First-principles data

Formula, Symmetry, System, Functional, Remark, Calculated E_g [eV]
BaSrHgAs2, P3m1, [1-100] axis strained uniaxially by +3%, PBE, -, 0.00
ordered GeS0.25Te0.75, Pm, +0.75% isotropic strain within the (001) plane, LDA, "doubtful: the k-points may have missed a band edge, or a crossing of bands", 0.43